Simulation summary

## CdIn3AsSe4 [C2221]
HSE06 with spin-orbit coupling where it matters, at 300 K results
m*_DOS,e (HSE06): 0.12 m_e